Computed values

At the HSE06@PBE level, pyrochlore calcium pyrotantalate ((111)-plane biaxial strain: +0.75%) shows a calculated lowest direct bandgap of 4.299 eV.
At the WC level, rhombohedral cesium germanium chloride ((0001)-plane biaxial strain: -1.5%) shows an E(ε) − E(0) of 1.895 meV/atom and an avg. in-plane stress (+ = tension) of -0.508 GPa.
At the GGA-PBEsol level, BaPbAsI (space group Pmm2) shows an E_form of -0.67 eV atom⁻¹.
At the GGA-PBE level, monoclinic gallium aluminum oxide (GaAl3O6) (space group No. 8) ((100)-plane biaxial strain: -1%) shows an electron effective mass m* of 0.35 mₑ.